DFT results

[r2SCAN] Sr4Au4InAg3 (space group P1): ΔEf = -0.59 eV/atom